{"compound": "chalcopyrite MgSnP₂", "system": "bands: hse06, direction: fastest, kelvin: 600, field: 100, length: 50", "method": "ensemble Monte Carlo (on r2SCAN's valleys corrected by HSE06)", "transient electron drift velocity averaged over the initial 50 nm at 100 kV/cm and 600 K [10⁷ cm/s]": 0.52, "Monte Carlo electron mobility along the field at 600 K [cm2/V·s]": 380}